Simulation summary

## CuFeSb, slab model of the (11-20) surface, about 8 Å thick, with Ag for the outermost Cu
r²SCAN results
net moment: 1.0 μB/atom

## Cr2GaC MAX phase (space group P63/mmc), substitutional beryllium on the gallium site (Be_Ga), 1 in 8
r2SCAN+rVV10 results
density of states within about 0.4 eV of the Fermi level: 0.743 states/eV per atom

## Zr3TaN2 (space group Cmcm)
PBEsol results
volume: 15 Å³/atom

## KNaHgTe2 (space group I-4m2), neutral antisite mercury on the tellurium sublattice (Hg_Te), 25-atom cell
SCAN+rVV10 results
calculated widest gap near the Fermi level: 0.646 eV
calculated gap between filled and empty levels: 0.646 eV

## Ti2NbMo3N6 (space group R3)
r²SCAN results
lattice constant a: 4.960 Å
lattice constant c: 16.87 Å

## Ta2WVS8 (space group P3m1), neutral antisite vanadium on the tantalum sublattice (site 1 of 2), 36-atom cell
N12 results
density of states within about 0.4 eV of the Fermi level: 0.484 states/eV per atom
spin polarisation near the Fermi level: -8.95 %
net spin moment of the cell: 2.865 μB
largest spin moment on one atom: 0.791 μB

## FePtPdCu (space group I-4m2), substitutional cobalt on the palladium site (Co_Pd), 1 in 8
r2SCAN+rVV10 results
remark: doubtful: it includes the strain energy of another functional's geometry
substitution energy: 0.5 eV

## SrNiCuSi (space group P-6m2), (11-20) surface, 10.1 Å film
r²SCAN results
density of states within about 0.2 eV of the Fermi level: 0.581 states/eV per atom